First-principles data

| compound | system | functional | remark | result |
|---|---|---|---|---|
| amorphous InGaZnO4 of low density (4.75 g/cm³) | In atom (neighbours O at 2.11, 2.12, 2.14, 2.14 and 2.36 Å; nearest metal Ga at 3.03 Å; 5.39 Å from the defect) at an O vacancy holding one H (charge 0; as H on metal; the missing O was bonded to 1 In, 1 Ga and 1 Zn; nearest metals Zn at 1.7 Å, Ga at 1.9 Å, In at 2.8 Å, Ga at 3.2 Å and Zn at 3.7 Å) | LAK on r²SCAN geometries | a learned potential made the glass; it may ionize in a larger cell; this form is never the stable one in HSE06 | net s spin on the atom (in its PAW sphere) 0.012 electrons; net p spin on the atom (in its PAW sphere) 0.006 electrons; net d spin on the atom (in its PAW sphere) 0.001 electrons |
| hydroxylated (101) surface of α-cristobalite SiO2, 4.9 OH nm⁻², all single silanols | reaction O-Si(nPr)(OMe)2* + H → O-Si(OMe)2* + C3H8 (ligand's removal by a hydrogen atom; following O-H* + Si(nPr)(OMe)3 → O-Si(nPr)(OMe)2* + MeOH; the grafted Si is bonded to one O of the surface), 1.63 nm² cell | ωB97M-V//r²SCAN+rVV10 | not checked against measurements | activation barrier (from the adsorbed state) 1.46 eV; transition-state energy (relative to the separated reactants) 1.50 eV; reverse barrier (from the adsorbed products) 1.99 eV; overall barrier (largest rise from any state to a later one, desorption included) 1.50 eV |